When MoGe₂(102) surface [Pnma] is calculated with RPBE, the adsorption energy of intact N₂ (RPBE) is -0.17 eV.
When the (107) surface of Pr3Ni4Ga4 [Immm] is calculated with RPBE, the adsorption energy of intact N₂ (RPBE) is -0.41 eV.
When Tb₄AgGa₁₂(111) surface [Im3̄m] is calculated with RPBE, the adsorption energy of intact N₂ (RPBE) is -0.27 eV.
We ran RPBE on Ho₅GaS₄(310) surface [I4/m] and found that its adsorption energy of intact N₂ (RPBE) is -0.26 eV.
When Co₅Al₆(0001) surface [P3̄m1] is calculated with RPBE, the adsorption energy of intact N₂ (RPBE) is -0.56 eV.
When PrRu₂B(001) surface [Pnma] is calculated with RPBE, the adsorption energy of intact N₂ (RPBE) is -0.53 eV.
When Y₂Ge₅(001) surface [Pmmn] is calculated with RPBE, the adsorption energy of intact N₂ (RPBE) is -0.36 eV.
We ran RPBE on the (001) surface of Th5PSe4 [I4/mmm] and found that its adsorption energy of intact N₂ (RPBE) is -0.42 eV.
We ran RPBE on the (110) surface of Mn3Fe [Pmmm] and found that its adsorption energy of intact N₂ (RPBE) is -0.58 eV.
We ran RPBE on HfZrN(101̄1) surface [P3m1] and found that its adsorption energy of intact N₂ (RPBE) is -2.40 eV.
We ran RPBE on ordered Zr₀.₇₅Ti₀.₂₅N(011̄8) surface [R3̄m] and found that its adsorption energy of intact N₂ (RPBE) is -0.32 eV.
We ran RPBE on the (100) surface of Na2AgIn3 [Pmm2] and found that its adsorption energy of intact N₂ (RPBE) is -0.07 eV.
When TmPdSn(101) surface [Pnma] is calculated with RPBE, the adsorption energy of intact N₂ (RPBE) is -0.30 eV.